| compound | system | functional | minimum nonbonded Zn(ads)···S(surf) distance [angstrom] | largest Δd(Zn-C) on adsorption [angstrom] |
|---|---|---|---|---|
| ZnEt2 adsorbed on zinc-blende ZnS(110), with one H2S for each top Zn, a third of them split into SH and H | coverage 0.82 per nm², intact | r2SCAN+rVV10 | 3.02 | 0.019 |